First-principles data

PBEsol run on Ni3CoFe [P3m1], ruthenium dopant on a cobalt site (next to 6 Co, 3 Fe and 3 Ni), 25% Ru finished: lattice constant a = 2.483 Å, cell length c = 20.07 Å, mean distance between the dopant and its 12 nearest neighbours = 2.505 Å, atomic volume change ΔΩ/Ω0 = 1.795 %
r2SCAN run on BeNaP [P6_3/mmc], neutral phosphorus vacancy, 54-atom cell finished: mean outward displacement of first-shell atoms from the defect site = -0.001 Å, maximum atomic displacement in the host lattice = 0.031 Å
HSE06 run on tantalum diboride (TaB2) [P-3m1], barium dopant on a tantalum site, 1 in 18 (remark: doubtful: it includes the strain energy of another functional's geometry) finished: energy of substitution = 7.59 eV
LDA run on Ga2RuMg (010) [P2_1/c], 3.7 Å film finished: workfunction = 3.84 eV
r2SCAN run on CaTiSb2 [R-3m], Nb substituting for Ti, 1 in 7 finished: DOS within ~0.4 eV of EF = 0.448 states/eV per atom
optB88-vdW run on Sn7ZnIr4 [Amm2], middle pair finished: DOS within ~0.4 eV of EF = 0.519 states/eV per atom
r2SCAN run on TiTa5C3 [R3] finished: DOS within ~0.4 eV of EF = 0.429 states/eV per atom
optPBE-vdW run on nickel(IV) oxide (NiO2) [P6_3mc], two-dimensional (2D) nanosheet, 2 layers finished: electron band mass = 0.92 m_e
r2SCAN run on rubidium polyphosphate (RbPO3) [P2_1/c], (100)-oriented surface, 11.9 Å film finished: calculated bandgap energy = 5.78 eV
HSE06 run on Ni2PdPtFe2 (101) [P4/mmm], 10.2 Å film finished: workfunction = 4.45 eV
LDA run on Al3In2P2As3 [Cm], neutral phosphorus vacancy (next to 2 Al and 2 In), 30-atom cell finished: calculated energy gap between occupied and unoccupied states = 0.000 eV
r2SCAN run on Ir2Mo (010) [Cmcm], 14.3 Å film finished: avg. NN distance rNN = 2.704 Å, vertical distance between the film's topmost and bottommost nuclei = 12.66 Å, min. internuclear distance = 2.699 Å
HSE06 run on MoCrSm2O8 [I-4m2] finished: DOS within ~0.4 eV of EF = 0.321 states/eV per atom, electron spin polarization in an energy window around EF = 99.65 %, maximum atom-resolved spin moment = 5.410 μ_B
PET-OMAD-S (machine-learned potential) run on AlZnPdBa [R3m] (remark: without LO-TO splitting) finished: highest optical phonon frequency at Γ = 282 cm^-1
PBE0 run on MoSrF6 [P312] finished: calculated largest energy gap near the Fermi level = 4.067 eV, calculated energy gap between occupied and unoccupied states = 3.089 eV, maximum atom-resolved spin moment = 1.298 μ_B
PBEsol+DMFT run on Nb5Ta2 (110) [I4/mmm], 6.9 Å film finished: largest screened d-shell local moment in the paramagnetic phase = 0.162 μ_B, largest instantaneous d-shell moment m_inst = 1.792 μ_B, mass enhancement m*/m = 1.098